DFT results

Within optB88-vdW//r2SCAN+rVV10, (ethylcyclopentadienyl)(pyrrolyl)ruthenium adsorbed on Mo (110), bare (1.12 nm² cell) (remark: not checked against measurements; the adsorbed molecule has a nearly broken bond) is found to have a molecular adsorption energy (negative if bound) of -4.12 eV.